First-principles data

HSE06-D3(BJ)//r2SCAN+rVV10 gives the reaction butanal → C4H7O* + H* (as an enolate) on a-Al2O3 with a surface OH coverage of 7.2 per nm² (1.11 nm² supercell) (remark: r2SCAN+rVV10 missed its lab check on barriers; one patch of a glass that a learned potential made; the slab has a lower form) a transition-state energy relative to the separated reactants of -0.09 eV.